{"compound": "triclinic LiO8", "space_group": "P-1, no. 2", "system": "Be substitutional on Li (Be_Li), 1 in every 4 substituted", "method": "rVV10", "remark": "doubtful: a missing or small moment may come from starting with too little spin, or none", "substitutional energy [eV]": 0.30}
{"compound": "monoclinic TaNb5Mo6", "space_group": "C2/m, no. 12", "system": "Mn substitutional on Nb (Mn_Nb) (site 3 of 3), 1 in every 10 substituted", "method": "SevenNet-l3i5 (machine-learned potential)", "substitutional energy [eV]": 0.41}